Calculated properties

| crystal | space group | system | method | remark | result |
|---|---|---|---|---|---|
| Ti3Co4Cu | R-3m | - | HSE06 | - | average DOS within approximately ±0.2 eV of the Fermi level 0.366 states/eV per atom; Hill-averaged shear modulus G_H 65.35 GPa; Hill-averaged Young's modulus 177.2 GPa; C11 341.9 GPa; C12 154.4 GPa; C13 128.3 GPa |
| GaIn3N2Sb2 | Pm | +2.4% strain applied along the [001] axis | r2SCAN | - | longest Ga bond length in the first coordination shell 1.959 Å; average strain perpendicular to the loading direction -0.412 % |
| Fe2Pd3Pt2Ni | Amm2 | - | PBEsol | - | V/N 13.5 Å³ per atom |
| Ti3FeAl4 | P4/mmm | - | RPA@PBEsol | doubtful: it includes the strain energy of another functional's geometry | formation enthalpy -0.35 eV atom⁻¹ |